Computed values

* PtSTe (F-43m, no. 216): HSE V/N 25.0 Å³/atom
* Cu2Co7Ni (P3m1, no. 156), at 20 GPa: EAM (force field) V/N 10.2 Å³/atom
* Ru4CoPtAl6 (P4/mmm, no. 123), -0.5% biaxial strain in the (001) plane: r²SCAN V/N 13.0 Å³/atom
* BaMgCu (P4/nmm, no. 129), -1% biaxial strain in the (001) plane: PET-OMAD-S (machine-learned potential) V/N 29.5 Å³/atom
* CdMoN2 (P6_3mc, no. 186): r²SCAN V/N 12.0 Å³/atom
* NpAl3 (Pm-3m, no. 221), +1.5% uniaxial strain along [110]: HSE (remark: not the ground state) V/N 19.8 Å³/atom
* Hf6MoSi (Pm-3, no. 200): GGA-PBEsol V/N 19.2 Å³/atom
* TaMoCr2C2 (Pm, no. 6): r²SCAN V/N 11.4 Å³/atom
* Fe3Al (triiron aluminide) (Fm-3m, no. 225), -3.6% uniaxial strain along [111]: HISS (remark: doubtful: the cells may be in different spin or electronic states, so their differences needn't come from the stated change) V/N 12.8 Å³/atom
* ordered Mg0.6Zn0.4Te (Cm, no. 8): GGA-PBEsol V/N 31.1 Å³/atom
* C5H10CdN4O4S2 (P2_12_12_1, no. 19), at 4 GPa: CHGNet 0.3.0+D3(BJ) (machine-learned potential) V/N 9.1 Å³/atom
* Al6Se5S (P3m1, no. 156), at 0.5 GPa: r²SCAN+D4 V/N 24.0 Å³/atom